DFT results

Mg3RhAl3Si2 (10-10) surface (space group P-62m, #189), 11.6 Å film
functional: PET-MAD-S 1.6 (machine-learned potential)
surface energy γ: 1.13 J m⁻²

SrMg2PtIn (100) surface (space group I4mm, #107), 8.7 Å film
functional: PET-OMAD-S (machine-learned potential)
surface energy γ: 0.76 J m⁻²

AgSn4Se5 (110) surface (space group I4/m, #87), 6.5 Å film
functional: BEEF-vdW
remark: doubtful: it includes the strain energy of another functional's geometry
surface energy γ: 0.30 J m⁻²

InAl4PSb4 (100) surface (space group I-4, #82), 19.2 Å film
functional: WC
remark: doubtful: it includes the strain energy of another functional's geometry
surface energy γ: 0.94 J m⁻²

NaLiZnSe2 (010) surface (space group C2/m, #12), 8.1 Å film
functional: r2SCAN
surface energy γ: 0.50 J m⁻²

PtCu6 (10-11) surface (space group R-3m, #166), 6.9 Å film
functional: PET-MAD-S 1.6 (machine-learned potential)
surface energy γ: 1.70 J m⁻²

Sc3AlN4 (010) surface (space group Pmmn, #59), 11.1 Å film
functional: HSE06
surface energy γ: 1.18 J m⁻²

Cs2AgAuCl2Br4 (space group I4/mmm), (100) surface, 15.1 Å film
functional: r2SCAN+D3(BJ)+SOC
remark: doubtful: it includes the strain energy of another functional's geometry
surface energy γ: 0.22 J m⁻²

zircon-type TmCrO4 (110) surface, 5.0 Å film
functional: PBEsol
surface energy γ: 0.63 J m⁻²

TaNb2VN4 (11-20) surface (space group P-6m2, #187), 4.3 Å film
functional: HSE06
remark: doubtful: it includes the strain energy of another functional's geometry
surface energy γ: 3.35 J m⁻²

cubic Mn2FeGa (110) surface, 4.0 Å film
functional: MACE-MPA-0 (machine-learned potential)
surface energy γ: 1.71 J m⁻²

Ba2Cu2BiS5 (010) surface (space group C2/m, #12), 6.0 Å film
functional: PBEsol
surface energy γ: 0.67 J m⁻²